DFT results

Formula, System, Method, Remark, Lattice thermal conductivity perpendicular to the c axis at 300 K [W/m-K], Phonon thermal conductivity parallel to the c-axis at T = 300 K [W/m-K]
β-Si3N4, "H at the N position, N 2c site on the threefold axis, +2 charge state, free-carrier scattering neglected, defect concentration 1 × 10²⁰ cm⁻³", HSE06 (partly with r2SCAN force constants) + T-matrix and Boltzmann transport, "the same calculation in r2SCAN missed its lab check on dopants that give free carriers; the defect's scattering is probably a little low; this method makes the pure crystal's conductivity far too high; rough, as a distortion around the defect is nearly unstable", 69.4, 142